- NbWS4, sheet: WC calculated band-gap energy 0.0 eV
- BaNaP (space group P-62m, No. 189): HSE03 calculated band-gap energy 1.3 eV